Calculated properties

Calculations on an In atom (bonded to 6 O at 2.10 to 2.31 Å) in amorphous In-Ga mixed oxide with a molar In-to-Ga ratio of 2:1 (defect-free, melt-quenched sample 8) with LAK on r²SCAN geometries (remark: such values missed their lab check, which had only other elements; a learned potential made the glass) yield a quadrupole coupling C_Q of ¹¹⁵In of -155 MHz.

Calculations on an In atom (bonded to 6 O; to 5 O without the defect; 3.51 Å from the defect) at interstitial H (charge -1; as H on metal; nearest metals Zn at 1.7 Å, In at 1.9 Å, In at 2.7 Å, In at 3.1 Å and In at 3.2 Å) in amorphous In-Zn mixed oxide with a molar In-to-Zn ratio of 2:1 with LAK on r²SCAN geometries (remark: such values missed their lab check, which had only other elements; a learned potential made the glass; usually not the lowest form at this charge) yield a quadrupole coupling C_Q of ¹¹⁵In of -197 MHz.